Computed values

Within r²SCAN+rVV10, In5Cl4F3 (space group C2/m) is found to have a mean Bader basin volume (In) of 25.9 Å³, a mean Bader basin volume (Cl) of 31.3 Å³ and a mean Bader basin volume (F) of 14.9 Å³.